bare Cu(110) following iodine adsorption, 2.8 × 10¹⁴ cm⁻² I added, removal of one surface atom as CuI2(g), surface unit cell of 0.72 nm² | rev-vdW-DF2//r2SCAN+rVV10 (remark: not checked against measurements; an upper bound) | removal energy (at the easiest site found, with any ligands taken from the surface): 4.75 eV